Computed values

the aqueous cleavage of the Al-O bond of Al(OH)F(H2O)-OAl(OH)2(H2O) (a cluster model of Al2O3) by F⁻ (3 further explicit waters, etchant at 1 mol/L, a path on which the metal first binds the new group) was studied in LC-ωPBE-D3(BJ)/SMD//B3LYP-D4 (remark: this method missed its lab check; the change with temperature is unreliable; the metal has fewer neighbors than in many solids, so may react far more easily than its film; the metal may hold too few waters; ωB97M-V's barriers on metals are below measured ones; forms with a further bridge, which can be much lower, were left out), where its log₁₀(k_TST/s⁻¹) per bond (80 °C, [etchant] = 1 M) equals 9.1.
the aqueous oxidation of the Si-Si bond of Si(SiH3)F2-SiH3 (a cluster model of silicon) by HOCl (3 further explicit waters, etchant at 1 mol/L, multistep oxidation) was studied in ωB97M-V/C-PCM//B3LYP-D4 (remark: this method missed its lab check; the change with temperature is unreliable), where its log₁₀(k_TST/s⁻¹) per bond (80 °C, [etchant] = 1 M) equals -0.2.
Within r²SCAN-D4/SMD//B3LYP-D4, the reaction of HF2⁻(aq) with the low-k SiOCH model cluster SiF3-CH3 that cleaves the Si–C bond (3 further explicit waters, etchant at 1 mol/L, associative path) (remark: this method missed its lab check; the change with temperature is unreliable) is found to have a log₁₀(k_TST/s⁻¹) per bond (80 °C, [etchant] = 1 M) of -2.4.
Within ωB97M-V/C-PCM//B3LYP-D4, the rupture of the Si–N linkage of Si(OH)3-NH2, a molecular model of silicon nitride, by F⁻ together with NH4⁺ in aqueous medium (3 further explicit waters, etchant at 1 mol/L, its parts already together, associative path) (remark: this method missed its lab check; the change with temperature is unreliable; ωB97M-V's Si-N barriers are far below those from measured etch rates) is found to have a log10 of the Eyring rate constant per bond (s⁻¹) at 80 °C and 1 M preassociated etchant of 3.8.
Within r²SCAN-D4/SMD//B3LYP-D4, the aqueous cleavage of the Si-O bond of Si(OH)2F-OSi(OH)3 (a cluster model of SiO2) by OH⁻ (4 further explicit waters, etchant at 1 mol/L, associative path) (remark: this method missed its lab check; the change with temperature is unreliable) is found to have a log₁₀(k_TST/s⁻¹) per bond (80 °C, [etchant] = 1 M) of 7.4.
Within r²SCAN-D4/SMD//B3LYP-D4, the aqueous cleavage of the Si-N bond of Si(NH2)3-NH2 (a cluster model of silicon nitride) by water (helped by H3PO4) (3 further explicit waters, etchant at 1 mol/L, associative path) (remark: this method missed its lab check; the change with temperature is unreliable; ωB97M-V's Si-N barriers are far below those from measured etch rates) is found to have a log₁₀(k_TST/s⁻¹) per bond (80 °C, [etchant] = 1 M) of 7.3 and a log₁₀(k_TST/s⁻¹) per bond (160 °C, [etchant] = 1 M) of 8.1.
Si-Si bond cleavage in SiH2(OH)-SiH3 (a cluster model of silicon) by OH⁻ in aqueous solution (3 further explicit waters, etchant at 1 mol/L, associative path) was studied in r²SCAN-D4/SMD//B3LYP-D4 (remark: this method missed its lab check; the change with temperature is unreliable), where its log₁₀(k_TST/s⁻¹) per bond (80 °C, [etchant] = 1 M) equals 5.2.
the cleavage of the Si–Ge bond by aqueous OH⁻ in the Si(GeH3)F2-GeH3 cluster model of SiGe (3 further explicit waters, etchant at 1 mol/L, associative path) was studied in r²SCAN-D4/SMD//B3LYP-D4 (remark: this method missed its lab check; the change with temperature is unreliable; rough, as its top isn't a saddle; ωB97M-V's barriers for Ge and SiGe are far above those from measured etch rates), where its log₁₀(k_TST/s⁻¹) per bond (80 °C, [etchant] = 1 M) equals 5.8.